At the r²SCAN level, ordered Cd₀.₇₅Zn₀.₂₅F₂ in Pm3̄m shows a computed band gap of 3.8 eV.
At the r²SCAN level, Zr3PtC in Cmcm shows a computed band gap of 0.0 eV.
According to HSE06, RbSrAsCl₆ in P312 has a computed band gap of 4.5 eV.
At the r2SCAN+U level, YMn2PaO8 in C2 shows a computed band gap of 1.7 eV.